DFT results

polar orthorhombic (Pca21) Hf0.5Zr0.5O2 with Al on 6.25% of the cation sites and compensating vacancies on 1.56% of the O sites, (111) film at -1% biaxial strain, one quasi-random Hf15Zr15Al2O63 cell
functional: r2SCAN
remark: not checked against measurements
mean strain-clamped static permittivity, electronic plus ionic: 26.5
film k value (static, out-of-plane, fixed strain): 27.3
ε∞ (mean): 4.76
ε11^S (static, a = long axis): 19.9
εb at fixed strain (static): 26.1
static dielectric constant along the polar c axis at fixed strain: 33.5

Al-doped tetragonal ZrO2 (P42/nmc, 6.25% cation substitution, 1.56% of O sites vacant for charge compensation) with dopants sequentially filling adjacent cation planes perpendicular to the b axis of the polar phase, fully relaxed Zr30Al2O63 supercell
functional: LDA
remark: the same calculation in r2SCAN+rVV10 missed its lab check
mean strain-clamped static permittivity, electronic plus ionic: 32.2
lowest principal low-frequency permittivity at constant strain, electronic plus ionic: 30.1
middle eigenvalue of the static dielectric tensor at fixed strain: 30.4
highest principal static relative permittivity at constant strain: 35.9

Fe-doped polar orthorhombic HfO2 (Pca2₁) with Fe on 12.5% of cation sites and charge-compensating vacancies on 3.12% of O sites, relaxed lattice parameters and positions (zero stress), one Hf28Fe4O62 SQS, no configurational averaging
functional: r2SCAN+rVV10
mean strain-clamped static permittivity, electronic plus ionic: 23.1
ε11^S (static, a = long axis): 20.4
εb at fixed strain (static): 23.1
static dielectric constant along the polar c axis at fixed strain: 26.0

perovskite SrTiO3 with 1 Ba for Sr in 4 formula units, (110) film at +2% biaxial strain, space group Pm, pseudocubic axes a ≤ b, single domain at 0 K and fixed strain
functional: PBEsol
remark: the same calculation in r2SCAN+rVV10 missed its lab check; for one orientation of the dopants; the cell is polar, so this may be a frozen ferroelectric's response; omits the quantum motion that keeps real SrTiO3 non-polar
average static permittivity ⟨εs⟩: 87.7
static k value in the film thickness direction: 99.2
a-axis static dielectric constant: 102
static κ along the b axis: 102
εc(0): 59.3

Ti-substituted ZrO2 (monoclinic, P21/c) with a Ti cation fraction of 6.25%, in-plane lattice fixed to the polar phase's (111) plane at +2% biaxial strain, most stable orientation of this phase, one Zr30Ti2O64 special quasirandom structure
functional: r2SCAN
remark: not checked against measurements
mean strain-clamped static permittivity, electronic plus ionic: 23.4
out-of-plane static dielectric constant (constant strain, long axis ~55° and twofold axis ~55° from the film normal, normal inside the obtuse angle): 24.3
ε∞ (mean): 5.12
lowest principal low-frequency permittivity at constant strain, electronic plus ionic: 18.5
middle eigenvalue of the static dielectric tensor at fixed strain: 25.3
highest principal static relative permittivity at constant strain: 26.3

polar orthorhombic (Pca21) ZrO2 with In on 6.25% of the cation sites and Nb on 6.25% of the cation sites, stress-free, one quasi-random Zr28In2Nb2O64 cell
functional: r2SCAN
mean strain-clamped static permittivity, electronic plus ionic: 26.5
ε11^S (static, a = long axis): 22.1
εb at fixed strain (static): 28.8
static dielectric constant along the polar c axis at fixed strain: 28.6

P21/c HfO2 with 12.5% of the cations replaced by Gd, charge-balanced by O vacancies at 3.12% site concentration, relaxed lattice parameters and positions (zero stress), one Hf28Gd4O62 SQS, no configurational averaging
functional: PBEsol
mean strain-clamped static permittivity, electronic plus ionic: 18.3
lowest principal low-frequency permittivity at constant strain, electronic plus ionic: 15.7
middle eigenvalue of the static dielectric tensor at fixed strain: 18.7
highest principal static relative permittivity at constant strain: 20.4

monoclinic (P21/c) Hf0.5Zr0.5O2 with Ga on 6.25% of the cation sites and compensating vacancies on 1.56% of the O sites, clamped to the polar phase's (001) plane at 0% biaxial strain, in its own lowest orientation, one quasi-random Hf15Zr15Ga2O63 cell
functional: LDA
remark: not checked against measurements
mean strain-clamped static permittivity, electronic plus ionic: 18.5
clamped out-of-plane static dielectric constant with the long axis normal to the film and the 2-fold axis in-plane: 15.7
ε∞ (mean): 5.11
lowest principal low-frequency permittivity at constant strain, electronic plus ionic: 15.4
middle eigenvalue of the static dielectric tensor at fixed strain: 19.8
highest principal static relative permittivity at constant strain: 20.3

Pr-doped polar orthorhombic ZrO2 (Pca2₁) with Pr on 6.25% of cation sites and charge-compensating vacancies on 1.56% of O sites, relaxed lattice parameters and positions (zero stress), one Zr30Pr2O63 SQS, no configurational averaging
functional: PBEsol
mean strain-clamped static permittivity, electronic plus ionic: 27.3
ε11^S (static, a = long axis): 23.0
εb at fixed strain (static): 29.0
static dielectric constant along the polar c axis at fixed strain: 29.7

MgO in the rock-salt structure with Be occupying 1 of the 16 Mg sites in the cell, (001) film at -2% biaxial strain, space group Cm, pseudocubic axes a ≤ b, single domain at 0 K and fixed strain
functional: LDA
remark: the same calculation in r2SCAN+rVV10 missed its lab check; r2SCAN+rVV10 misses the rise in permittivity seen in real (Be,Mg)O films
average static permittivity ⟨εs⟩: 10.6
static k value in the film thickness direction: 12.0
a-axis static dielectric constant: 9.88
static κ along the b axis: 9.88
εc(0): 12.0

Ce-substituted Hf0.5Zr0.5O2 (monoclinic, P21/c) with a Ce cation fraction of 12.5%, in-plane lattice fixed to the polar phase's (001) plane at 0% biaxial strain, most stable orientation of this phase, one Hf14Zr14Ce4O64 special quasirandom structure
functional: r2SCAN+rVV10
remark: not checked against measurements
mean strain-clamped static permittivity, electronic plus ionic: 20.3
clamped out-of-plane static dielectric constant with the long axis normal to the film and the 2-fold axis in-plane: 17.4
ε∞ (mean): 5.01
lowest principal low-frequency permittivity at constant strain, electronic plus ionic: 17.1
middle eigenvalue of the static dielectric tensor at fixed strain: 21.4
highest principal static relative permittivity at constant strain: 22.4

tetragonal (P42/nmc) HfO2 with Y on 6.25% of the cation sites and compensating vacancies on 1.56% of the O sites, clamped to the polar phase's (001) plane at +2% biaxial strain, in its own lowest orientation, one quasi-random Hf30Y2O63 cell
functional: r2SCAN
remark: the same calculation in r2SCAN+rVV10 missed its lab check; the tetragonal cell is distorted, and is tetragonal only on average
mean strain-clamped static permittivity, electronic plus ionic: 26.4
out-of-plane static permittivity at fixed strain, fourfold axis in plane: 27.3
lowest principal low-frequency permittivity at constant strain, electronic plus ionic: 17.1
middle eigenvalue of the static dielectric tensor at fixed strain: 27.0
highest principal static relative permittivity at constant strain: 35.2

monoclinic (P21/c) ZrO2 with N on 1.56% of the anion sites and F on 1.56% of the anion sites, stress-free, Zr32O62NF cell
functional: PBEsol
mean strain-clamped static permittivity, electronic plus ionic: 20.4
lowest principal low-frequency permittivity at constant strain, electronic plus ionic: 16.9
middle eigenvalue of the static dielectric tensor at fixed strain: 21.4
highest principal static relative permittivity at constant strain: 23.0

Ga/Sb co-substituted anatase TiO2 with 1 Ga and 1 Sb on the Ti sublattice per 8 f.u., lowest-energy configuration found, relaxed to zero stress, space group P-42m, parent anatase axes with a ≤ b, single domain at 0 K and constant strain
functional: PBEsol
remark: the same calculation in r2SCAN+rVV10 missed its lab check
average static permittivity ⟨εs⟩: 35.8
a-axis static dielectric constant: 43.6
static κ along the b axis: 43.6
εc(0): 20.0

P21/c ZrO2 with 6.25% of the cations replaced by La, charge-balanced by O vacancies at 1.56% site concentration, in-plane lattice fixed to the polar phase's (001) plane at +3% biaxial strain, most stable orientation of this phase, one Zr30La2O63 special quasirandom structure
functional: r2SCAN+rVV10
remark: not checked against measurements
mean strain-clamped static permittivity, electronic plus ionic: 21.2
clamped static ε⊥ with the long axis and the twofold axis in-plane: 23.5
ε∞ (mean): 4.82
lowest principal low-frequency permittivity at constant strain, electronic plus ionic: 18.1
middle eigenvalue of the static dielectric tensor at fixed strain: 22.0
highest principal static relative permittivity at constant strain: 23.5

RP-phase Ba2HfO4, (001) epilayer, in-plane strain 0%, space group I4/mmm, Ruddlesden-Popper prototype axes a ≤ b, monodomain, strain clamped, T = 0 K
functional: r2SCAN+rVV10 with PBEsol's Born charges and ε∞
remark: not checked against measurements
average static permittivity ⟨εs⟩: 27.0
static k value in the film thickness direction: 18.1
a-axis static dielectric constant: 31.4
static κ along the b axis: 31.4
εc(0): 18.1

MgO in the rock-salt structure with Be occupying 2 of the 16 Mg sites in the cell, one quasi-random cell, (001) film clamped to the lattice of NbN, space group P1, pseudocubic axes a ≤ b, single domain at 0 K and fixed strain
functional: r2SCAN+rVV10 with PBEsol's Born charges and ε∞
remark: this method missed its lab check; r2SCAN+rVV10 misses the rise in permittivity seen in real (Be,Mg)O films
average static permittivity ⟨εs⟩: 14.9
static k value in the film thickness direction: 7.28
a-axis static dielectric constant: 18.6
static κ along the b axis: 18.8
εc(0): 7.28

polar orthorhombic (Pca21) HfO2 with Ce on 6.25% of the cation sites, (001) film at -1% biaxial strain, one quasi-random Hf30Ce2O64 cell
functional: r2SCAN+rVV10
remark: not checked against measurements
mean strain-clamped static permittivity, electronic plus ionic: 21.3
film k value (static, out-of-plane, fixed strain): 22.4
ε∞ (mean): 4.88
ε11^S (static, a = long axis): 19.0
εb at fixed strain (static): 22.7
static dielectric constant along the polar c axis at fixed strain: 22.4

polar orthorhombic (Pca21) Hf0.5Zr0.5O2 with Mn on 3.12% of the cation sites and compensating vacancies on 1.56% of the O sites, stress-free, one quasi-random Zr16Hf15MnO63 cell
functional: r2SCAN
mean strain-clamped static permittivity, electronic plus ionic: 23.6
ε11^S (static, a = long axis): 20.4
εb at fixed strain (static): 25.1
static dielectric constant along the polar c axis at fixed strain: 25.2

polar orthorhombic ZrO2 whose cation sites are 6.25% La and 6.25% Gd, with 3.12% of the O sites vacant to compensate, relaxed lattice parameters and positions (zero stress), one Zr28La2Gd2O62 SQS, no configurational averaging
functional: r2SCAN+rVV10
remark: the polar phase is strongly distorted; linear only in small fields
mean strain-clamped static permittivity, electronic plus ionic: 30.7
ε11^S (static, a = long axis): 22.8
εb at fixed strain (static): 28.2
static dielectric constant along the polar c axis at fixed strain: 41.1

polar orthorhombic HfO2 whose cation sites are 6.25% Y and 3.12% Si, with 1.56% of the O sites vacant to compensate, relaxed lattice parameters and positions (zero stress), one Hf29Y2SiO63 SQS, no configurational averaging
functional: PBEsol
mean strain-clamped static permittivity, electronic plus ionic: 22.7
ε11^S (static, a = long axis): 19.8
εb at fixed strain (static): 24.4
static dielectric constant along the polar c axis at fixed strain: 23.9

perovskite SrHfO3, (001) film at +2% biaxial strain, space group Pnma, pseudocubic axes a ≤ b, single domain at 0 K and fixed strain
functional: LDA
remark: not checked against measurements
average static permittivity ⟨εs⟩: 33.4
static k value in the film thickness direction: 26.2
a-axis static dielectric constant: 37.1
static κ along the b axis: 37.1
εc(0): 26.2

rutile TiO2 with 2 Ga_Ti and 1 V_O per 8-f.u. cell, pseudomorphic (101) film on SnO2, lowest-energy arrangement identified, space group P1, parent rutile axes, single-domain constant-strain response at 0 K
functional: LDA
remark: the same calculation in r2SCAN+rVV10 missed its lab check; for one orientation of the dopants; the cell is polar, so this may be a frozen ferroelectric's response; undoped rutile TiO2 comes out much too soft
average static permittivity ⟨εs⟩: 72.2
static k value in the film thickness direction: 58.1
a-axis static dielectric constant: 70.1
static κ along the b axis: 77.3
εc(0): 69.1

tetragonal (P42/nmc) ZrO2 with Gd on 6.25% of the cation sites and compensating vacancies on 1.56% of the O sites, clamped to the polar phase's (001) plane at -3% biaxial strain, in its own lowest orientation, one quasi-random Zr30Gd2O63 cell
functional: r2SCAN
remark: the same calculation in r2SCAN+rVV10 missed its lab check
mean strain-clamped static permittivity, electronic plus ionic: 37.9
out-of-plane static dielectric constant at fixed strain, with the fourfold axis along the film normal: 20.1
lowest principal low-frequency permittivity at constant strain, electronic plus ionic: 20.1
middle eigenvalue of the static dielectric tensor at fixed strain: 44.9
highest principal static relative permittivity at constant strain: 48.7

tetragonal P42/nmc HfO2 with In and Ta substituting 6.25% and 6.25% of the cations, respectively, relaxed lattice parameters and positions (zero stress), one Hf28In2Ta2O64 SQS, no configurational averaging
functional: HSE06
remark: the same calculation in r2SCAN+rVV10 missed its lab check; the tetragonal cell is distorted, and is tetragonal only on average
mean strain-clamped static permittivity, electronic plus ionic: 50.5
lowest principal low-frequency permittivity at constant strain, electronic plus ionic: 17.3
middle eigenvalue of the static dielectric tensor at fixed strain: 38.1
highest principal static relative permittivity at constant strain: 96.2

Si-substituted HfO2 with the tetragonal P42/nmc structure and an Si cation fraction of 6.25%, relaxed lattice parameters and positions (zero stress), one Hf30Si2O64 SQS, no configurational averaging
functional: r2SCAN+rVV10
remark: this method missed its lab check; the tetragonal cell is distorted, and is tetragonal only on average; the cell is held, and may deform if free; functionals disagree widely
mean strain-clamped static permittivity, electronic plus ionic: 44.4
lowest principal low-frequency permittivity at constant strain, electronic plus ionic: 19.0
middle eigenvalue of the static dielectric tensor at fixed strain: 45.7
highest principal static relative permittivity at constant strain: 68.6

Ba-doped polar orthorhombic Hf0.5Zr0.5O2 (Pca2₁) with Ba on 3.12% of cation sites and charge-compensating vacancies on 1.56% of O sites, (001) thin film under -3% biaxial strain, one quasirandom Zr16Hf15BaO63 supercell
functional: LDA
remark: not checked against measurements
mean strain-clamped static permittivity, electronic plus ionic: 21.7
film k value (static, out-of-plane, fixed strain): 24.6
ε∞ (mean): 5.35
ε11^S (static, a = long axis): 18.7
εb at fixed strain (static): 21.9
static dielectric constant along the polar c axis at fixed strain: 24.6

tetragonal (P42/nmc) ZrO2 with Al on 3.12% of the cation sites and F on 1.56% of the anion sites, stress-free, one quasi-random Zr31AlO63F cell
functional: r2SCAN+rVV10
remark: this method missed its lab check
mean strain-clamped static permittivity, electronic plus ionic: 45.4
lowest principal low-frequency permittivity at constant strain, electronic plus ionic: 18.8
middle eigenvalue of the static dielectric tensor at fixed strain: 57.5
highest principal static relative permittivity at constant strain: 59.7

tetragonal P42/nmc HfO2 co-doped with Ta on 3.12% of cation sites and N on 1.56% of anion sites, relaxed lattice parameters and positions (zero stress), one Hf31TaO63N SQS, no configurational averaging
functional: r2SCAN+rVV10
remark: this method missed its lab check; the tetragonal cell is distorted, and is tetragonal only on average; the cell is held, and may deform if free; functionals disagree widely; the atoms moved further after the cell was relaxed, which leaves some stress
mean strain-clamped static permittivity, electronic plus ionic: 35.4
lowest principal low-frequency permittivity at constant strain, electronic plus ionic: 18.3
middle eigenvalue of the static dielectric tensor at fixed strain: 35.6
highest principal static relative permittivity at constant strain: 52.4

In/Ta co-substituted anatase TiO2 with 1 In and 1 Ta on the Ti sublattice per 8 f.u., lowest-energy configuration found, relaxed to zero stress, space group P-42m, parent anatase axes with a ≤ b, single domain at 0 K and constant strain
functional: r2SCAN+rVV10 with PBEsol's Born charges and ε∞
remark: this method missed its lab check; a very soft mode makes the permittivity uncertain along one axis; functionals disagree over twofold along one direction; functionals disagree on whether it's polar; its symmetry isn't settled
average static permittivity ⟨εs⟩: 144
a-axis static dielectric constant: 206
static κ along the b axis: 206
εc(0): 20.6

P21/c ZrO2 co-doped with 3.12% Y and 3.12% Ga on the cation sublattice, charge-compensated by vacancies on 1.56% of O sites, relaxed lattice parameters and positions (zero stress), one Zr30YGaO63 SQS, no configurational averaging
functional: r2SCAN
mean strain-clamped static permittivity, electronic plus ionic: 19.9
lowest principal low-frequency permittivity at constant strain, electronic plus ionic: 17.2
middle eigenvalue of the static dielectric tensor at fixed strain: 20.6
highest principal static relative permittivity at constant strain: 22.0

tetragonal P42/nmc HfO2 with Al and Ta substituting 6.25% and 6.25% of the cations, respectively, in-plane lattice fixed to the polar phase's (001) plane at -2% biaxial strain, most stable orientation of this phase, one Hf28Al2Ta2O64 special quasirandom structure
functional: r2SCAN+rVV10
remark: this method missed its lab check; the tetragonal cell is distorted, and is tetragonal only on average
mean strain-clamped static permittivity, electronic plus ionic: 23.6
out-of-plane static dielectric constant at fixed strain, with the fourfold axis along the film normal: 17.0
lowest principal low-frequency permittivity at constant strain, electronic plus ionic: 17.0
middle eigenvalue of the static dielectric tensor at fixed strain: 23.7
highest principal static relative permittivity at constant strain: 30.2